Simulation summary

With rev-vdW-DF2, we obtain for the reaction CH3OH* → CH3* + OH* on Mo(110) precovered with 2.3 (Cp) per nm² (1.75 nm² cell) (remark: this method missed its lab check on clean surfaces' barriers; any barrier to entering the layer is left out) a TS energy vs. gas-phase reactant of 0.25 eV.